1. ordered Li2Cd0.5Zn0.5Sn (space group P-4m2, no. 115): DFT-HSE06 calculated band gap with spin-orbit coupling 0.00 eV
2. HfV4W (space group F-43m): DFT-r2SCAN calculated band gap with spin-orbit coupling 0.00 eV
3. WPd6In (space group P4/mmm): DFT-r2SCAN calculated band gap with spin-orbit coupling 0.00 eV
4. Tl3HSe2O8 (space group C2/m, no. 12): DFT-HSE06 calculated band gap with spin-orbit coupling 4.79 eV, calculated least direct gap with spin-orbit coupling 4.79 eV